monoclinic Ga4As4H4IBr3 [#6] was studied in r2SCAN+rVV10, where its calculated EP at the smallest direct gap equals 0.88 eV.

Within strained cells' stresses (r2SCAN), tetragonal Pt3SeS2 [#131] (temperature: 900, bands: hse06, carriers: holes, doping: 19) is found to have a longitudinal modulus CL as entered in AMSET of 176 GPa.

The (0001) facet of hexagonal Zr2BeB3 [#191] was studied in r2SCAN, where its surface energy per unit area equals 3.41 J m⁻².

BiFeO3 [Cc] was studied in r2SCAN+U, at 0 K, by one route, where its spontaneous polarization equals 150.9 μC/cm². Measurements on BiFeO3 (distorted perovskite, R3c) find a spontaneous polarisation of 100 μC/cm² (approximate).

Within r2SCAN+rVV10, rhombohedral Rb11Ag3O5 [#160] is found to have a mass density of 4.52 g cm⁻³, a cohesive energy of the solid of 2.55 eV per atom and a density of states at the Fermi energy of 0.119 per eV per atom.

cubic CsRu(CN)3 [#225] was studied in DD-r2SCANH with spin-orbit coupling, where its calculated VBM–CBM gap equals 5.04 eV.

Within r2SCAN, MgCu2Ge [Cmcm] is found to have a bulk resistivity at room temperature of 10.8 μΩ·cm.

MgIn2SnN4 [Pmn21] was studied in r2SCAN+rVV10, where its modulus of rigidity (G) equals 60 GPa and its elastic modulus equals 158 GPa.